We ran r2SCAN meta-GGA on a dilute solid solution of phosphorus in δ-TaN (Fm-3m) and found that its relaxation volume of P on the N site is 11.1 Å3.